Formula, System, Functional, Remark, Saddle-point energy with respect to the gaseous reactant [eV]
the reaction Ru(acac)3* → Ru(acac)2* + acac* on Al-terminated RuAl(100) precovered with 1.2 acac per nm², "1.61 nm² cell, acac: acetylacetonate", rev-vdW-DF2, "this method missed its lab check on clean surfaces' barriers; the path may rise further; any barrier to entering the layer is left out; only an estimate, as no saddle converged", -3.75
reaction Al(CH3CH(CH2)CH3)2(CH2CHCH2)* → Al(CH3CH(CH2)CH3)(CH2CHCH2)* + CH3CH(CH2)CH3* on Al/Co-terminated CoAl(110), -, optB88-vdW//rev-vdW-DF2, the same calculation in rev-vdW-DF2 missed its lab check, -2.62
HF decomposition (HF* → F* + H*) over C-modified Mo(110) with 11.6 C adatoms per nm², slab area 1.12 × 10⁻¹⁴ cm² per cell, rev-vdW-DF2, this method missed its lab check on clean surfaces' barriers; the layer has a lower arrangement that the search missed; the surface itself rearranges; counts from the reactant's rearranged layer; the search may have missed a lower arrangement of the layer; may include a further rebuilding of the surface; any barrier to entering the layer is left out, -0.11
reaction Rh(EtCp)(cod)* → Rh(EtCp)* + cod* on Rh(111), "cod: 1,5-cyclooctadiene", RPBE//rev-vdW-DF2, DFT didn't follow the whole path, 2.23
the reaction cyclo[CH2CH2CH2CH2CH2CH2]* → cyclo[CH2CH2CH2CH2CH2CH]* + H* on Ni(111), -, RPBE//rev-vdW-DF2, -, 1.42
decomposition of surface-bound SiBr3CH3 to surface-bound SiBr3 and CH3 on silicon-terminated tetragonal MoSi2(112), -, RPBE//rev-vdW-DF2, -, 1.89
"loss of one O atom from adsorbed NCCHO to the Cu(111) surface, leaving CHCN* and O*", -, RPBE//rev-vdW-DF2, -, 1.72
surface reaction SiH3N(C(CH3)(NCH3))(CH3)(ads) → Me-amd(ads) + SiH3(ads) on Ru(0001), "Me-amd: N,N'-dimethylacetamidinate", RPBE//rev-vdW-DF2, "it probably has a faster way to split; only an estimate, as no saddle converged; a reactant or product has no intact minimum", -1.14
elementary step SiH2Cl2* → SiH2Cl* + Cl* on the Si-terminated (011) surface of PtSi (axes b < a < c), -, RPBE//rev-vdW-DF2, -, 0.89
the reaction Sc(Me-amd)Cp2* → ScCp2* + Me-amd* on Al/Sc-terminated Al3Sc(111), "Me-amd: N,N'-dimethylacetamidinate", RPBE//rev-vdW-DF2, "only an estimate, as no saddle converged", 1.25
reaction cyclo[CH2CH2CH2CH2CH2CH2]* → cyclo[CH2CH2CH2CH2CH2CH]* + H* on Al-terminated γ-TiAl(110), -, RPBE//rev-vdW-DF2, -, 1.92
"surface reaction SiF3N(CH3)2_ads → N(CH3)2_ads + SiF3_ads on C54 TiSi2(111), Si termination", -, RPBE//rev-vdW-DF2, "the barrier may be too low, as DFT didn't follow the whole path; DFT didn't follow the whole path", 1.16